Computed values

According to RPBE on r²SCAN geometries, Zn on Ru's site in amorphous Ru72B28 (mean over sites) (remark: not checked against measurements; a learned potential made the glass; other atoms move most in some hops; some hops end in hardly any well; sites were chosen for an easy hop of the host's atom) has a barrier to hop into a neighbouring Ru vacancy of 0.43 eV.
According to RPBE on r²SCAN geometries, amorphous Ru₅₀Ti₅₀ with one Ru atom replaced by Ta (mean over sites) (remark: not checked against measurements; a learned potential made the glass; only 2 sites gave a value; sites were chosen for an easy hop of the host's atom) has a barrier to hop into a neighbouring Ru vacancy of 0.62 eV.